At the r2SCAN+rVV10 level, the reaction Hf-O-H* + AlMe3 → Hf-O-AlMe2* + CH4 (next cycle's ligand exchange; following O-H* + HfCl4 → O-HfCl3* + HCl and then O-HfCl3* + H2O → O-HfCl2(OH)* + HCl and then O-HfCl2(OH)* + H2O → O-HfCl(OH)2* + HCl and then O-HfCl(OH)2* + H2O → O-Hf(OH)3* + HCl; the grafted Hf is bonded to one O and one OH of the surface) on α-cristobalite SiO2(101) with 4.9 single silanols per nm² (1.63 nm² cell) (remark: this method missed its lab check on barriers) shows a forward reaction barrier from the adsorbed state of 0.69 eV, a saddle-point energy relative to the separated reactants of -0.93 eV, a reverse activation energy from the adsorbed products of 1.44 eV and a max(E_j − E_i) over all states i and later states j of the reaction path, including the desorbed state of 0.69 eV. According to HSE06-D3(BJ)//r2SCAN+rVV10, the reaction Cl* + H* → HCl(g) (recombinative desorption) at two neighbouring top atoms (Ge-Cl and Ge-H) on otherwise H-covered Si(111) (1.15 nm² cell) (remark: r2SCAN+rVV10 missed its lab check on barriers; a state with two lone dangling bonds may have a lower, spin-polarized form; the saddle may be that of another motion) has an energy barrier of 2.20 eV, a reverse activation energy from the adsorbed products of 0.03 eV and a max(E_j − E_i) over all states i and later states j of the reaction path, including the desorbed state of 2.50 eV.